First-principles data

When monoclinic nickel tungsten oxide (Ni2WO6) (space group P2/c, no. 13) is calculated with r2SCAN+U, the cell volume per atom is 13.1 A^3/atom.
When NaLi3Tl2Bi2 (space group P-3m1) is calculated with r2SCAN+rVV10, the cell volume per atom is 24.0 A^3/atom.
When AuGeAs (space group R3m) (no spin) is calculated with r2SCAN+rVV10, the cell volume per atom is 23.7 A^3/atom.
When TaNb2O8 (space group P-1) is calculated with r²SCAN, the cell volume per atom is 13.4 A^3/atom.
When tetragonal intermetallic ThMnCoSn2 (space group P4/nmm, no. 129) is calculated with r²SCAN, the cell volume per atom is 21.1 A^3/atom.
We ran r²SCAN on tetragonal scandium magnesium silicide (ScMg2Si2) (space group P42/mnm, no. 136) and found that its cell volume per atom is 18.9 A^3/atom.
When Zn2Al2PN5 (space group Cc) is calculated with r2SCAN+rVV10, the cell volume per atom is 10.3 A^3/atom.
When monoclinic Ti3SiO6 (space group C2, no. 5) is calculated with r2SCAN+U, the cell volume per atom is 10.5 A^3/atom.
When monoclinic zirconium ruthenium oxide (ZrRu2O6) (space group P21/c, no. 14) is calculated with r²SCAN, the cell volume per atom is 11.3 A^3/atom.
We ran r²SCAN on orthorhombic calcium rhodium silicide (Ca2RhSi) (space group Cmcm, no. 63) and found that its cell volume per atom is 22.0 A^3/atom.
We ran r²SCAN on NaMg3Fe2H12 (space group Pn-3m) and found that its cell volume per atom is 7.6 A^3/atom.
When Sc6MnNi (space group Pmc21) is calculated with r²SCAN, the cell volume per atom is 21.3 A^3/atom.